First-principles data

ZnGaInO₄ (#10), complex of Sn on the In site and a vacancy on the O sublattice, ordered cation sublattice, sites In(6 O, d̄ = 2.19 Å) and O(3 In + 1 Zn, d̄ = 2.12 Å), M = 1 μB at q = +2 and 0 μB at q = +1 / r²SCAN + one-dimensional multiphonon theory with HSE06 coupling (remark: one charge is never the lowest (negative U); the pair isn't bound at some charges; near or past the s-wave limit, so it only shows fast capture; such values missed their lab check badly, and real capture can be far faster) / electron-capture cross section of the +2 charge state at 300 K, direct multiphonon process: 9.4e-12 cm²